Calculated properties

At the DFT-r2SCAN level, Pd2Pt3Cu3 in C2/m, #12 shows a reflectance (450 nm) of 62 %, a reflectance (550 nm) of 66 %, a reflectance (633 nm) of 68 % and a reflectance (650 nm) of 69 %.